Experimentally, unstrained CsO4Cl (Pnma) has a refractive index of 1.48 (at 589 nm). Calculations on cubic CsO4Cl (-1% uniaxial strain parallel to [110]) with GGA-PBE yield a direction-averaged optical dielectric constant of 2.094 and an isotropically averaged refractive index n(λ → ∞) of 1.447.
Calculations on IrNi3Cu2Al4 (P3m1) with PET-OMat-S (machine-learned potential) yield a bulk modulus of 141 GPa.